W2CrSe4Te2 (P3m1) by evGW0@r2SCAN -> computed minimum direct band gap 0.712 eV
Co2Cu2Ni (P1) by DFT (PBEsol) -> cell volume per atom 11 Å³ per atom
MgZnSe2 (P3m1), +4.5% uniaxial strain along [0001], other dimensions held by HSE06@PBE -> computed bandgap energy 2.4 eV
KCN (Cc), at 0.5 GPa by DFT (PBEsol) -> computed minimum direct band gap 5.299 eV
Na2InH5 (P4/mmm) by SCAN -> hole effective mass (harmonic mean over directions) 0.718 m_0
InAl4As4Sb (I-4m2), ε_biax = +2.4% in the (001) plane, all other strains zero by r2SCAN meta-GGA -> effective mass of electrons 0.10 m_0
KBiSTe (R3m) by WC -> effective mass of electrons 0.16 m_0
Ta7Co (Pm-3), +0.75% biaxial strain in the (001) plane by DFT (PBEsol) -> cell volume per atom 17 Å³ per atom